crystal & space group & system & theory & frequency at which the normalised accumulated lattice thermal conductivity for 100 nm crystallites reaches 50% [1/cm] & frequency at which the normalised accumulated lattice thermal conductivity for 100 nm crystallites reaches 90% [1/cm] \\
\hline
defect chalcopyrite cobalt thiogallate & - & temp. 300 K & r2SCAN meta-GGA & 69 & 123 \\
monoclinic technetium(IV) oxide & - & temp. 600 K & r2SCAN meta-GGA & 129 & 277 \\
LaZnSbO & P4/nmm & temp. 600 K & r2SCAN meta-GGA & 61 & 329 \\
Ag2CuFeO4 & P2/m & at 300 K & r2SCAN+U & 116 & 239 \\